{"formula": "BaCaAu2", "sg": "Fm-3m", "xc": "r2SCAN", "E_form [eV per atom]": -0.7}
{"formula": "Ba3Zn4Ge2", "sg": "C2/m", "case": "(010) face, 4.4 Å thick", "xc": "PBEsol", "D(E) averaged from about 0.2 eV below to about 0.2 eV above EF [states/eV per atom]": 0.442}
{"formula": "BaSrPt2Al3", "sg": "Cm", "xc": "HSE06", "E_form [eV per atom]": -0.9}
{"formula": "Pt5S4Se6", "sg": "P3m1", "xc": "r²SCAN+D3(BJ)", "E_form [eV per atom]": -0.5}
{"formula": "Ta2SnO6", "sg": "C2/c", "case": "Fe substituting for Sn, 1 in 4", "xc": "HSE06", "substitution energy E_sub [eV]": -0.2}
{"formula": "La2Cu3Ga", "sg": "Fmmm", "case": "La_{Cu}^0 defect (site 1 of 2), 36-site supercell", "xc": "r2SCAN", "average outward displacement of the defect's nearest neighbors [Å]": 0.244, "largest atomic shift in the host crystal [Å]": 0.286}
{"formula": "Sc3SnO", "sg": "P4/mbm", "case": "(100) face, 12.3 Å thick", "xc": "r²SCAN+rVV10", "D(E) averaged from about 0.2 eV below to about 0.2 eV above EF [states/eV per atom]": 0.890}
{"formula": "ZrTa7C4", "sg": "P3m1", "xc": "HSE06", "D(E) averaged from about 0.4 eV below to about 0.4 eV above EF [states/eV per atom]": 0.228}